Computed values

Within RPBE, Ta diffusion along the coincident-site Cu(111)/Si3N4(0001) heterointerface (β-Si3N4) (periodic interface cell with 9:1 surface cells, 0° between the lattices, Si3N4 strain -0.3% × -0.3%) (remark: the same calculation in r2SCAN missed its lab check; an idealized interface) is found to have an energy of the substitutional Ta above the most stable state of Ta there of 0.00 eV, an energy of the pair of substitutional Ta and a vacancy on Cu sites above the most stable state of Ta there of 0.29 eV and an energy of the Ta interstitial or interstitialcy above the most stable state of Ta there of 0.20 eV.
Within LAK on r²SCAN geometries, GaSb (space group F-43m) doped with 2.7×10²⁰ cm⁻³ Ge occupying 1.56% of the Sb sublattice (ordered neutral dopants, r2SCAN+rVV10 lattice parameters of the pristine host, spin-orbit coupling neglected) (remark: not checked against measurements) is found to have an energy of the conduction valley at L relative to the band edge (undoped host) of 0.129 eV, a change on doping in the energy of the conduction valley at L relative to the band edge of 0.006 eV, an energy of the conduction valley at 0.81 of the way from Γ to X relative to the band edge (undoped host) of 0.464 eV and a change on doping in the energy of the conduction valley at 0.81 of the way from Γ to X relative to the band edge of 0.010 eV.
heavily vanadium-doped SiGe (F-43m, 1.5×10²¹ dopant atoms/cm³ on 6.25% of the silicon sites) (ordered alloy phase, periodic dopants in the neutral charge state, undoped r2SCAN lattice vectors, spin-orbit effects omitted) was studied in LAK on r²SCAN geometries (remark: not checked against measurements), where its magnetic moment per dopant equals 2.8 μB, its magnetic moment on V equals 2.29 μB and its magnetic moment on V's neighbors equals -0.08 μB.
Within DFT-r2SCAN, a-Al2O3/a-SiO2 interface with a nearby oxygen vacancy (5.2 Å into the amorphous Al2O3 from interface 1, total charge 0, reaction: among the atoms of the O vacancy + H2, a step that breaks Al-O, Al-H, Al-H, Al-O, Al-H and Al-O and forms Al-O, Al-O, Al-O and Al-H) (remark: one path at one site in one model; a more direct path may be much lower; more than one step, with one saddle converged; not checked against measurements) is found to have a forward barrier of 0.94 eV.